Calculated properties

## Si2CGe (Cm), (010) surface, 5.2 Å film
DFT (PBE) results
mean distance to the nearest neighbour: 2.007 Å
distance between the film's outermost nuclei: 4.635 Å
shortest distance between two atoms: 1.799 Å

## SnSiO4 (Cmmm, #65), (010) face, 12.9 Å thin film
DFT (PBEsol) results
mean distance to the nearest neighbour: 1.847 Å
distance between the film's outermost nuclei: 12.11 Å
shortest distance between two atoms: 1.746 Å

## pyrite-type nickel diphosphide, (001) face, 5.4 Å thin film
DFT (PBEsol) results
mean distance to the nearest neighbour: 2.134 Å
distance between the film's outermost nuclei: 3.373 Å
shortest distance between two atoms: 2.126 Å

## L12 Ni3Pt (Pm-3m), (111) surface, 8.3 Å film
DFT (PBEsol) results
mean distance to the nearest neighbour: 2.505 Å
distance between the film's outermost nuclei: 6.254 Å
shortest distance between two atoms: 2.487 Å

## TaN, (11-20) film, about 9 Å thick, with Mo for the outermost Ta
DFT (PBE) results
mean distance to the nearest neighbour: 2.150 Å
height between the outermost atoms: 7.072 Å
distance from a replaced site to the nearest atom of the rest of the film: 2.045 Å

## PtPdGe2 (Pmn21, #31), (100) face, 3.7 Å thin film
DFT (PBEsol) results
mean distance to the nearest neighbour: 2.513 Å
distance between the film's outermost nuclei: 2.773 Å
shortest distance between two atoms: 2.513 Å

## hafnium oxide (P42/nmc, #137), (100) face, 3.6 Å thin film
DFT (PBE) results
mean distance to the nearest neighbour: 1.997 Å
distance between the film's outermost nuclei: 1.890 Å
shortest distance between two atoms: 1.997 Å

## SrAl2Si2 (P-3m1, #164), (11-20) face, 6.3 Å thin film
DFT (PBEsol) results
mean distance to the nearest neighbour: 2.609 Å
distance between the film's outermost nuclei: 4.499 Å
shortest distance between two atoms: 2.452 Å

## Co (Fm-3m), (001) surface, 14.0 Å film
DFT (PBEsol) results
mean distance to the nearest neighbour: 2.418 Å
distance between the film's outermost nuclei: 11.99 Å
shortest distance between two atoms: 2.399 Å

## NbWMo (P3m1, #156), (11-20) face, 9.0 Å thin film
DFT (PBEsol) results
mean distance to the nearest neighbour: 2.665 Å
distance between the film's outermost nuclei: 6.775 Å
shortest distance between two atoms: 2.638 Å

## Au3AgIn (P3m1), (11-20) surface, 9.2 Å film
DFT (PBE) results
mean distance to the nearest neighbour: 2.792 Å
distance between the film's outermost nuclei: 6.996 Å
shortest distance between two atoms: 2.745 Å

## silver cobalt oxide (R-3m, #166), (11-20) face, 4.3 Å thin film
DFT (PBEsol) results
mean distance to the nearest neighbour: 1.879 Å
distance between the film's outermost nuclei: 2.747 Å
shortest distance between two atoms: 1.803 Å

## NiMn (R-3m), (10-10) surface, 7.7 Å film
DFT (PBEsol) results
remark: doubtful
mean distance to the nearest neighbour: 2.342 Å
distance between the film's outermost nuclei: 6.837 Å
shortest distance between two atoms: 2.248 Å

## GeSiO4 (Pmn21, #31), (010) face, 17.3 Å thin film
DFT (PBEsol) results
mean distance to the nearest neighbour: 1.802 Å
distance between the film's outermost nuclei: 17.04 Å
shortest distance between two atoms: 1.768 Å

## AlBP2 (C2/m), (100) surface, 17.7 Å film
DFT (PBEsol) results
mean distance to the nearest neighbour: 2.005 Å
distance between the film's outermost nuclei: 15.78 Å
shortest distance between two atoms: 1.901 Å

## Zn3PbSi2Cl18, 2D sheet
DFT (r2SCAN) results
mean distance to the nearest neighbour: 2.324 Å
height between the outermost atoms: 2.934 Å
lattice constant a: 10.63 Å
mean distance from Pb to its 6 nearest neighbours: 2.549 Å
mean distance from Si to its 6 nearest neighbours: 2.225 Å

## TiNiSi2 (Pmmn), (001) surface, 4.8 Å film
DFT (PBEsol) results
mean distance to the nearest neighbour: 2.354 Å
distance between the film's outermost nuclei: 2.677 Å
shortest distance between two atoms: 2.306 Å

## Al3B2P2As3 (R3m), (11-20) surface, 5.6 Å film
DFT (PBE) results
mean distance to the nearest neighbour: 2.153 Å
distance between the film's outermost nuclei: 4.592 Å
shortest distance between two atoms: 1.805 Å

## WGe2 (I4/mmm), (001) surface, 8.2 Å film
DFT (PBEsol) results
mean distance to the nearest neighbour: 2.668 Å
distance between the film's outermost nuclei: 6.842 Å
shortest distance between two atoms: 2.655 Å

## W2B (I4/mcm), (101) surface, 5.4 Å film
DFT (PBE) results
mean distance to the nearest neighbour: 2.302 Å
distance between the film's outermost nuclei: 3.838 Å
shortest distance between two atoms: 2.281 Å

## CoNiAsSb (P3m1), (11-20) surface, 5.6 Å film
DFT (PBEsol) results
mean distance to the nearest neighbour: 2.338 Å
distance between the film's outermost nuclei: 4.074 Å
shortest distance between two atoms: 2.244 Å

## AuCuSnBi (P3m1, #156), (11-20) face, 8.9 Å thin film
DFT (PBE) results
mean distance to the nearest neighbour: 2.700 Å
distance between the film's outermost nuclei: 6.838 Å
shortest distance between two atoms: 2.651 Å

## In2PAs (P3m1, #156), (11-20) face, 8.6 Å thin film
DFT (PBE) results
mean distance to the nearest neighbour: 2.576 Å
distance between the film's outermost nuclei: 7.096 Å
shortest distance between two atoms: 2.525 Å

## Pd3Li (Pm-3m, #221), (111) face, 9.0 Å thin film
DFT (PBE) results
mean distance to the nearest neighbour: 2.715 Å
distance between the film's outermost nuclei: 6.756 Å
shortest distance between two atoms: 2.703 Å

## breithauptite (NiSb) (P63/mmc), (11-20) surface, 7.8 Å film
DFT (PBEsol) results
mean distance to the nearest neighbour: 2.507 Å
distance between the film's outermost nuclei: 5.961 Å
shortest distance between two atoms: 2.473 Å

## B2 HfCo, (110) face, 11.2 Å thin film
DFT (PBE) results
mean distance to the nearest neighbour: 2.641 Å
distance between the film's outermost nuclei: 8.974 Å
shortest distance between two atoms: 2.522 Å

## HfTiS2Se2 (Pm, #6), 2D sheet, 2-layer slab
PBE+D3(BJ) results
mean distance to the nearest neighbour: 2.496 Å
height between the outermost atoms: 9.086 Å
mean spacing of the layers: 5.894 Å

## NbWMoSi6 (Fmm2, #42), (100) face, 4.6 Å thin film
DFT (PBEsol) results
mean distance to the nearest neighbour: 2.515 Å
distance between the film's outermost nuclei: 2.677 Å
shortest distance between two atoms: 2.475 Å

## KTiSe2 (R3m, #160), (11-20) face, 7.5 Å thin film
DFT (PBEsol) results
mean distance to the nearest neighbour: 2.635 Å
distance between the film's outermost nuclei: 8.001 Å
shortest distance between two atoms: 2.401 Å

## In2Ga3Sb5 (Imm2), (100) surface, 6.7 Å film
DFT (r2SCAN) results
mean distance to the nearest neighbour: 2.690 Å
distance between the film's outermost nuclei: 5.197 Å
shortest distance between two atoms: 2.632 Å

## hcp Ni (P63/mmc), (0001) surface, 16.3 Å film
DFT (PBE) results
mean distance to the nearest neighbour: 2.476 Å
distance between the film's outermost nuclei: 14.25 Å
shortest distance between two atoms: 2.470 Å

## wurtzite boron nitride, (10-10) face, 4.4 Å thin film
DFT (PBEsol) results
mean distance to the nearest neighbour: 1.418 Å
distance between the film's outermost nuclei: 3.966 Å
shortest distance between two atoms: 1.418 Å